Computed values

Calculations on the ordered Sc<sub>0.5</sub>Al<sub>0.5</sub>N(11-20) surface (space group R-3m) (film 4.6 angstroms in thickness) with SCAN yield an ionization potential of 3.71 eV.

Calculations on SnTi<sub>3</sub>Si<sub>4</sub>S<sub>16</sub> (space group I-4m2) with PBE+D3(BJ) yield a density of 2.817 g/cm³, a mean distance to the nearest neighbour of 2.223 Å, a lattice constant a of 6.906 Å, a lattice constant c of 21.94 Å, a mean distance from Sn to its 4 nearest neighbours of 2.408 Å and a mean distance from Ti to its 4 nearest neighbours of 2.258 Å.

Calculations on a two-dimensional crystal of ordered Sn<sub>0.5</sub>Ge<sub>0.5</sub>S (space group Pmc2<sub>1</sub>) (1-layer slab) with DFT-LDA (remark: doubtful) yield a hole mass (harmonic mean over directions) of 0.806 m_e.

Calculations on the anatase-type ZrO<sub>2</sub>(001) surface (space group I4<sub>1</sub>/amd) (film 10.7 angstroms in thickness) with DFT (PBE) yield an electron affinity of 2.72 eV. Experimentally, ZrO2 (phase not stated) has an electron affinity of 2.4 eV.

Calculations on neutral V<sub>Se</sub> in ordered CdSe<sub>0.75</sub>S<sub>0.25</sub> (space group Pm-3m) (relative to the pure elements, supercell of 32 atoms) with r2SCAN meta-GGA yield a defect formation energy of 2.38 eV.

Calculations on ThCr2Si2-type Pd<sub>2</sub>BaAs<sub>2</sub> with PET-OMAD-S (machine-learned potential) yield an energy of formation of -0.76 eV per atom.

Calculations on Bi<sub>Si</sub> in alpha-cristobalite SiO<sub>2</sub> (1 of 8 replaced) with PBE0@PBE yield a theoretical widest gap near the Fermi level of 4.241 eV, a theoretical gap between filled and empty levels of 2.372 eV, a net spin moment of the cell of 1 μB and a largest spin moment on one atom of 0.177 μB. In experiments on undoped SiO2 (phase not stated), the band gap is 9.0 eV (indirect).

With rSCAN, we obtain for the InAg(11-20) surface (space group P3m1) (film 7.8 angstroms in thickness) a work function of 4.11 eV.

Calculations on neutral V<sub>Mo</sub> (site 2 of 4) in Mo<sub>4</sub>S<sub>3</sub>Se<sub>4</sub>Te (space group P3m1) (relative to the pure elements, supercell of 48 atoms) with MACE-MPA-0+D3(BJ) (machine-learned potential) yield a defect formation energy of 4.42 eV.

With LAK, we obtain for Al substituting for Si in orthorhombic PtSi (space group Pnma) (25% Al) a density of states within about 0.4 eV of the Fermi level of 0.194 states/eV per atom.

With DFT-LDA, we obtain for the (010) surface of TiAs2 (space group Pnnm) (3.3 Å film) (remark: doubtful) a density of states within about 0.2 eV of the Fermi level of 0.561 states/eV per atom.

Calculations on RuFe (space group C2/m) with DFT (PBEsol) yield an energy of formation of 0.06 eV per atom.